Calculated properties

Calculations on Rh₂CoSc₃ [P-3m1] with r²SCAN yield a Sc 3d electron count per atom (filled states) of 1.8, a band center ε_3d − E_F of occupied Sc states of -2.28 eV, a Co 3d electron count per atom (filled states) of 7.9, a band center ε_3d − E_F of occupied Co states of -1.84 eV, a Rh 4d electron count per atom (filled states) of 8.4 and a band center ε_4d − E_F of occupied Rh states of -2.84 eV.

With r²SCAN, we obtain for ZnAu₃Ag [P-1] an Ag 4d electron count per atom (filled states) of 9.9, a band center ε_4d − E_F of occupied Ag states of -4.58 eV, an Au 5d electron count per atom (filled states) of 9.8, a band center ε_5d − E_F of occupied Au states of -4.62 eV, a Zn 3d electron count per atom (filled states) of 10 and a band center ε_3d − E_F of occupied Zn states of -7.80 eV.

With r²SCAN+U, we obtain for MnZnMgSiO₆ [Cmce] an O 2p electron count per atom (filled states) of 5.2 and a barycentre of the filled part of the O 2p band referenced to the valence band edge E_v of -2.80 eV.

With r²SCAN+rVV10, we obtain for Rb₃P₁₁ [Pbcn] a Rb 4p electron count per atom (filled states) of 6.0, a barycentre of the filled part of the Rb 4p band referenced to the valence band edge E_v of -10.91 eV, a P 3p electron count per atom (filled states) of 3.5 and a barycentre of the filled part of the P 3p band referenced to the valence band edge E_v of -3.17 eV.

Calculations on EuTiB₂O₆ [R-3] with r²SCAN yield a Eu 5d electron count per atom (filled states) of 0.8, a barycentre of the filled part of the Eu 5d band referenced to the valence band edge E_v of -6.26 eV, a Eu 4f electron count per atom (filled states) of 6.8, a barycentre of the filled part of the Eu 4f band referenced to the valence band edge E_v of -0.22 eV, a Ti 3d electron count per atom (filled states) of 1.9 and a barycentre of the filled part of the Ti 3d band referenced to the valence band edge E_v of -6.34 eV.

With r²SCAN+rVV10, we obtain for CaRa₂Te₃ [P-3m1] a Te 5s electron count per atom (filled states) of 1.9, a barycentre of the filled part of the Te 5s band referenced to the valence band edge E_v of -9.48 eV, a Te 5p electron count per atom (filled states) of 5.4 and a barycentre of the filled part of the Te 5p band referenced to the valence band edge E_v of -1.12 eV.

Calculations on Co₂FeGe₂ [Pmma] with r²SCAN yield a Fe 3d electron count per atom (filled states) of 6.7, a band center ε_3d − E_F of occupied Fe states of -3.00 eV, a Co 3d electron count per atom (filled states) of 8.0, a band center ε_3d − E_F of occupied Co states of -2.13 eV, a Ge 4s electron count per atom (filled states) of 1.5 and a band center ε_4s − E_F of occupied Ge states of -9.50 eV.

Calculations on RbTl2CaCl5 [Immm] with r²SCAN+rVV10 yield a Rb 4p electron count per atom (filled states) of 6.0, a barycentre of the filled part of the Rb 4p band referenced to the valence band edge E_v of -9.62 eV, a Tl 6s electron count per atom (filled states) of 2.0, a barycentre of the filled part of the Tl 6s band referenced to the valence band edge E_v of -3.03 eV, a Tl 6p electron count per atom (filled states) of 0.7 and a Cl 3p electron count per atom (filled states) of 5.6.

With r²SCAN, we obtain for Ag₄MgLa₅ [P4/mmm] a La 5d electron count per atom (filled states) of 2.4, a band center ε_5d − E_F of occupied La states of -1.51 eV, a La 4f electron count per atom (filled states) of 0.1, a band center ε_4f − E_F of occupied La states of -1.29 eV, an Ag 4d electron count per atom (filled states) of 9.7 and a band center ε_4d − E_F of occupied Ag states of -5.03 eV.

With r²SCAN, we obtain for PtY₄AsS₂ [P2/m] an Y 4d electron count per atom (filled states) of 2.0, a band center ε_4d − E_F of occupied Y states of -3.25 eV, a Pt 5d electron count per atom (filled states) of 9.0, a band center ε_5d − E_F of occupied Pt states of -3.63 eV, an As 4s electron count per atom (filled states) of 1.5 and a band center ε_4s − E_F of occupied As states of -11.16 eV.

With r²SCAN+rVV10, we obtain for ThCu₂Cs₂Se₄ [C2/m] a Cs 5p electron count per atom (filled states) of 6.0, a barycentre of the filled part of the Cs 5p band referenced to the valence band edge E_v of -9.26 eV, a Cu 3d electron count per atom (filled states) of 9.8, a barycentre of the filled part of the Cu 3d band referenced to the valence band edge E_v of -1.87 eV, a Th 6d electron count per atom (filled states) of 2.4 and a Th 5f electron count per atom (filled states) of 0.6.

Calculations on C₄H₇N₂O₃PZn [P2₁2₁2₁] with r²SCAN+rVV10 yield an O 2p electron count per atom (filled states) of 5.1, a barycentre of the filled part of the O 2p band referenced to the valence band edge E_v of -2.67 eV, a N 2p electron count per atom (filled states) of 3.3, a barycentre of the filled part of the N 2p band referenced to the valence band edge E_v of -4.60 eV, a H 1s electron count per atom (filled states) of 0.7 and a barycentre of the filled part of the H 1s band referenced to the valence band edge E_v of -5.34 eV.